{"compound": "Nb₃Rh₃Pd₂", "space_group": "Immm, #71", "method": "DFT-r2SCAN", "EFG Vzz (Pd) [×10²¹ V/m²]": 1.71, "asymmetry parameter η of the Pd EFG tensor": 0.98, "magnitude of CQ(Pd) [MHz]": 27.3, "Pd NQR frequency ν_NQR (highest line) [MHz]": 7.24}
{"compound": "YZn₉In₂", "space_group": "R3̄m, #166", "method": "DFT-r2SCAN", "average Bader volume per Y atom [Å3]": 16.7, "average Bader volume per Zn atom [Å3]": 15.9, "average Bader volume per In atom [Å3]": 22.3}
{"compound": "BaEuCl₂F₂", "space_group": "P4mm, #99", "method": "DFT-r2SCAN", "nearest-neighbour bond length d(Eu–F) [Å]": 2.53, "nearest-neighbour bond length d(Ba–F) [Å]": 2.63, "nearest-neighbour bond length d(Eu–Cl) [Å]": 3.07}
{"compound": "GeO₂", "space_group": "Cc, #9", "method": "DFT-r2SCAN", "remark": "elastically unstable", "C44 [GPa]": 4.7, "C55 [GPa]": 21.3, "C66 [GPa]": 4.2, "C15 [GPa]": -0.3, "C25 [GPa]": -8.5, "C35 [GPa]": -0.8}
{"compound": "CaAgP", "space_group": "Pnma, #62", "method": "DFT-r2SCAN", "Ag 4d orbital occupancy per atom": 9.9, "mean energy of the filled silver 4d states measured from the valence band edge [eV]": -5.27, "P 3p orbital occupancy per atom": 4.7, "mean energy of the filled phosphorus 3p states measured from the valence band edge [eV]": -2.91}
{"compound": "Sr₂PdCuP₂", "space_group": "P6̄m2, #187", "method": "DFT-r2SCAN", "compression modulus [GPa]": 76}
{"compound": "K4BiPu3Se8", "space_group": "R-3m", "method": "r2SCAN+rVV10", "Pu 5f orbital occupancy per atom": 5.3, "mean energy of the filled plutonium 5f states measured from the valence band edge [eV]": -0.59, "Se 4p orbital occupancy per atom": 4.7, "mean energy of the filled selenium 4p states measured from the valence band edge [eV]": -2.37}
{"compound": "Cs₃VO₂S₂", "space_group": "Imm2, #44", "method": "r2SCAN+rVV10 shifted to the HSE06 gap", "direct absorption onset at α = 1 μm⁻¹ [eV]": 3.52, "calculated absorption edge offset above Eg [eV]": 0.07, "direct absorption onset at α = 10 μm⁻¹ [eV]": 3.62, "coefficient of direct absorption for 589 nm light [per μm]": 0.00, "ideal PCE at 0.5 μm absorber thickness (direct transitions only) [%]": 1.1}
{"compound": "Ca₂Pt₃Ge", "space_group": "R3̄m, #166", "method": "DFT-r2SCAN", "C11 [GPa]": 225, "C12 [GPa]": 77.5, "C13 [GPa]": 84.9, "C33 [GPa]": 218, "C44 [GPa]": 29.9, "C14 [GPa]": 2.5}
{"compound": "PbZnP₂O₇", "space_group": "P2₁/c, #14", "method": "r2SCAN shifted to the HSE06 gap", "refractive index at 589 nm nearly normal to the ab plane": 1.80, "index of refraction for b-polarized light (589 nm)": 1.80, "n (λ = 589 nm, E at 10° to a)": 1.82}
{"compound": "Ba2Pd6GaB", "space_group": "R-3m", "method": "DFT-r2SCAN", "Ga 4p orbital occupancy per atom": 2.4, "gallium 4p band centre (filled states only, Fermi level at zero) [eV]": -2.68, "B 2p orbital occupancy per atom": 2.5, "boron 2p band centre (filled states only, Fermi level at zero) [eV]": -4.09}
{"compound": "kagome metal KV₃Sb₅", "method": "r2SCAN+rVV10", "unscreened plasma frequency [eV]": 2.56, "root-mean-square Fermi velocity [×10⁵ m/s]": 4.49, "λ × ρ0 [×10⁻¹⁶ Ω m²]": 35.0, "minimum plasma frequency [eV]": 0.84, "maximum plasma frequency [eV]": 3.07, "product of resistivity and electron mean free path along the most favourable axis [×10⁻¹⁶ Ω m²]": 24.3}
{"compound": "KH₂PO₄", "space_group": "P2/c, #13", "method": "DFT-r2SCAN", "average Bader volume per K atom [Å3]": 20.5, "average Bader volume per H atom [Å3]": 1.6, "average Bader volume per P atom [Å3]": 3.0, "average Bader volume per O atom [Å3]": 18.4}
{"compound": "NiMnTe", "space_group": "F4̄3m, #216", "method": "DFT-HSE06", "calculated bandgap energy [eV]": 0.26}
{"compound": "Hf6AlSn2", "space_group": "P-62m", "method": "DFT-r2SCAN", "Hf 5d orbital occupancy per atom": 3.1, "hafnium 5d band centre (filled states only, Fermi level at zero) [eV]": -1.49, "Al 3p orbital occupancy per atom": 2.5, "aluminum 3p band centre (filled states only, Fermi level at zero) [eV]": -2.20, "Sn 5s orbital occupancy per atom": 1.3, "tin 5s band centre (filled states only, Fermi level at zero) [eV]": -7.97}
{"compound": "C₈H₁₀O₅", "space_group": "P2₁, #4", "method": "r2SCAN+rVV10", "effective mass of holes in the b direction [mₑ]": 9.2, "hole effective mass at 10° from the a axis [mₑ]": 9.5, "hole mass 10° off the ab-plane normal [mₑ]": 18}
{"compound": "Nb₂MoO₆", "space_group": "C2/m, #12", "method": "r2SCAN+U", "nearest-neighbour bond length d(Nb–O) [Å]": 1.93, "nearest-neighbour bond length d(Mo–O) [Å]": 2.10}
{"compound": "EuHg₃", "space_group": "P6₃/mmc, #194", "method": "DFT-r2SCAN", "wavelength of the reflectance dip [nm]": 610, "reflectivity at the dip [%]": 49}
{"compound": "Y₂Pt₇Al₁₂", "space_group": "P6̄, #174", "method": "DFT-r2SCAN", "small-sphere absorption in water over the 400–700 nm range [μm²/μm³]": 17, "small-sphere absorption in water over the 700–1350 nm range [μm²/μm³]": 5.1}
{"compound": "Ba₂InGa₂", "space_group": "C2/c, #15", "method": "DFT-r2SCAN", "EFG Vzz (Ba) [×10²¹ V/m²]": 10.2, "asymmetry parameter η of the Ba EFG tensor": 0.61, "magnitude of CQ(Ba) [MHz]": 58.2, "Ba NQR frequency ν_NQR (highest line) [MHz]": 30.9, "EFG Vzz (In) [×10²¹ V/m²]": 8.41, "asymmetry parameter η of the In EFG tensor": 0.38}
{"compound": "TaMoO₄", "space_group": "Cmmm, #65", "method": "r2SCAN+U", "Ta 5d orbital occupancy per atom": 2.3, "mean energy of the filled tantalum 5d states measured from the valence band edge [eV]": -5.61, "Mo 4d orbital occupancy per atom": 4.0, "mean energy of the filled molybdenum 4d states measured from the valence band edge [eV]": -2.80, "O 2p orbital occupancy per atom": 4.9, "mean energy of the filled oxygen 2p states measured from the valence band edge [eV]": -4.30}
{"compound": "Ba₂La₄Bi₃N₂", "space_group": "I4/mmm, #139", "method": "r2SCAN+rVV10", "mean interband ε″ (800–2500 nm)": 3.7}
{"compound": "Zr₆Zn₂₃B", "space_group": "Fm3̄m, #225", "method": "DFT-r2SCAN", "mean Bader effective charge QB of Zr [e]": 1.48, "mean Bader effective charge QB of Zn [e]": -0.30, "mean Bader effective charge QB of B [e]": -2.11}
{"compound": "Sr₂Cu₄GaSn₃", "space_group": "P4̄m2, #115", "method": "DFT-r2SCAN", "ρ × λ (worst axis) [×10⁻¹⁶ Ω m²]": 17.9}
{"compound": "Sr₂Au₄In₃", "space_group": "Cmce, #64", "method": "DFT-r2SCAN", "ε2 at 3 eV excluding the intraband (Drude) term": 5.2, "ε2 at 5 eV excluding the intraband (Drude) term": 4.5}
{"compound": "Ti₁₀Al₃Sb₃", "space_group": "P6̄2m, #189", "method": "DFT-r2SCAN", "unscreened plasma frequency [eV]": 2.19, "root-mean-square Fermi velocity [×10⁵ m/s]": 2.36, "λ × ρ0 [×10⁻¹⁶ Ω m²]": 25.3, "minimum plasma frequency [eV]": 1.85, "maximum plasma frequency [eV]": 2.76, "product of resistivity and electron mean free path along the most favourable axis [×10⁻¹⁶ Ω m²]": 17.5}
{"compound": "CsCmO₃", "space_group": "Pm3̄m, #221", "method": "DFT-HSE06", "calculated single-spin-channel band gap [eV]": 5.67}
{"compound": "Hf₄AuAlN₂", "space_group": "P6̄m2, #187", "method": "DFT-r2SCAN", "EFG Vzz (Al) [×10²¹ V/m²]": -4.72, "asymmetry parameter η of the Al EFG tensor": 0.00, "magnitude of CQ(Al) [MHz]": 16.7, "Al NQR frequency ν_NQR (highest line) [MHz]": 5.02, "EFG Vzz (N) [×10²¹ V/m²]": -0.44, "asymmetry parameter η of the N EFG tensor": 0.00}
{"compound": "C8H18N2O4", "space_group": "C2/m", "method": "DFT-HSE06", "calculated minimum direct band gap [eV]": 6.84, "calculated band gap including spin-orbit coupling [eV]": 6.74}
{"compound": "NiRh₂Pt₆", "space_group": "C2/m, #12", "method": "DFT-r2SCAN", "C11 [GPa]": 365, "C12 [GPa]": 205, "C13 [GPa]": 166, "C22 [GPa]": 345, "C23 [GPa]": 201, "C33 [GPa]": 381}
{"compound": "CuMg₃₀ZnO₃₂", "space_group": "Pmmm, #47", "method": "r2SCAN+U", "distance to the convex hull [meV per atom]": 9, "mass density [g/cm³]": 3.82}
{"compound": "TaNiIr", "space_group": "P6₃/mmc, #194", "method": "DFT-r2SCAN", "calculated bandgap energy [eV]": 0.00}